Simulation summary

SbPO4 (antimony(III) phosphate) [P21/m], (010) facet, film 7.3 angstroms in thickness by PBEsol → E_surf 0.2 J m-2
TiAl2 (010) surface [Cmmm], film 18.2 angstroms in thickness by PET-MAD-S 1.6 (machine-learned potential) → E_surf 1.7 J m-2
Fe2Pt3Ni [P2/m], (001) surface, 6.6 Å film by RPBE (remark: doubtful: it includes the strain energy of another functional's geometry) → E_surf 1.6 J m-2
GaAlAsSb [R3m], (11-20) surface, 10.6 Å film by LDA (remark: doubtful: it includes the strain energy of another functional's geometry) → E_surf 0.7 J m-2
ordered W0.5Mo0.5N (100) surface [Pnnm], film 7.3 angstroms in thickness by PBE+rVV10L (remark: doubtful: it includes the strain energy of another functional's geometry) → E_surf 2.5 J m-2
beta-SbO2 [C2/c], (100) surface, 8.7 Å film by LAK (remark: doubtful: it includes the strain energy of another functional's geometry) → E_surf 1.3 J m-2
Mg2SiO4 (magnesium orthosilicate) [Pbam], (010) facet, film 4.4 angstroms in thickness by PBEsol → E_surf 1.9 J m-2
WC-type niobium mononitride (11-20) surface, film 8.9 angstroms in thickness by PET-OMat-S (machine-learned potential) → E_surf 2.7 J m-2
TiWO5 (100) surface [Pmn21], film 7.6 angstroms in thickness by PBEsol → E_surf 0.5 J m-2
Ga2AlNAs2 (100) surface [Imm2], film 7.4 angstroms in thickness by PET-OMat-S (machine-learned potential) → E_surf 0.5 J m-2
delta-AuSn (10-10) surface, film 15.3 angstroms in thickness by PET-OMAD-S (machine-learned potential) → E_surf 0.7 J m-2
lautite (CuAsS), (100) facet, film 11.3 angstroms in thickness by r2SCAN+SOC (remark: doubtful: it includes the strain energy of another functional's geometry) → E_surf 0.5 J m-2
PdAuSn2 (11-20) surface [P-3m1], film 8.5 angstroms in thickness by PBE → E_surf 0.8 J m-2
SrPdCdGa2 (100) surface [P4/nmm], film 8.8 angstroms in thickness by PBE (remark: doubtful: it includes the strain energy of another functional's geometry) → E_surf 0.8 J m-2
rock-salt ScS [Fm-3m], (001) surface, 7.7 Å film by PBE (remark: doubtful: it includes the strain energy of another functional's geometry) → E_surf 0.4 J m-2
SrZn2N2 (11-20) surface [P-3m1], film 5.4 angstroms in thickness by PET-MAD-S 1.6 (machine-learned potential) → E_surf 1.3 J m-2
ordered Si1.5Ge0.5C (100) surface [I-4m2], film 6.5 angstroms in thickness by PBE (remark: doubtful: it includes the strain energy of another functional's geometry) → E_surf 1.2 J m-2
cristobalite-like germanium diselenide (110) surface [I-42d], film 10.2 angstroms in thickness by r2SCAN (remark: doubtful: it includes the strain energy of another functional's geometry) → E_surf 0.5 J m-2
GaAl2As3 (100) surface [Imm2], film 8.0 angstroms in thickness by PBEsol → E_surf 0.8 J m-2
TiNbRu2 (110) surface [Fm-3m], film 8.7 angstroms in thickness by LDA (remark: doubtful: it includes the strain energy of another functional's geometry) → E_surf 2.5 J m-2
Ca3SSe2 [P-6m2], (11-20) surface, 10.2 Å film by PBE → E_surf 0.7 J m-2
hexagonal delafossite copper scandium oxide (11-20) surface, film 6.4 angstroms in thickness by SevenNet-l3i5+D3(BJ) (machine-learned potential) → E_surf 1.3 J m-2
L12 Ag3In (111) surface, film 9.8 angstroms in thickness by PET-OMAD-S (machine-learned potential) → E_surf 0.8 J m-2
LiMnPO4 (LMP) [I-4], (100) facet, film 7.2 angstroms in thickness by PBEsol → E_surf 0.6 J m-2
In4GaAs2Sb3 (11-20) surface [R3m], film 4.5 angstroms in thickness by PET-OMat-S (machine-learned potential) → E_surf 0.3 J m-2
Cd2HgSTe2 (010) surface [Imm2], film 8.9 angstroms in thickness by r2SCAN → E_surf 0.2 J m-2
KCdSb (100) surface [P4/nmm], film 7.2 angstroms in thickness by RPBE → E_surf 0.3 J m-2
ordered InP0.4As0.6 (11-20) surface [R3m], film 6.4 angstroms in thickness by PET-MAD-S 1.6 (machine-learned potential) → E_surf 0.7 J m-2
B2 MgAg [Pm-3m], (110) surface, 11.6 Å film by PBE (remark: doubtful: it includes the strain energy of another functional's geometry) → E_surf 0.8 J m-2
TaNbAsP (010) surface [Imm2], film 10.2 angstroms in thickness by PET-OMat-S (machine-learned potential) → E_surf 2.4 J m-2
TiRhCoAl [P4mm], (110) surface, 4.2 Å film by PBEsol → E_surf 2.0 J m-2
Ga3PAsSb (11-20) surface [P3m1], film 8.1 angstroms in thickness by LDA (remark: doubtful: it includes the strain energy of another functional's geometry) → E_surf 0.7 J m-2